r2SCAN gives BiTlS2 in R-3m, #166 (2 GPa) a theoretical band gap of 0.56 eV. Experimentally, BiTlS2 (R-3m) at ambient pressure has a band gap of 0.4 eV.
HSE06 gives AlB2N3 in I-4m2, #119 ((001) in-plane biaxial strain of +0.5%) a theoretical band gap of 4.61 eV.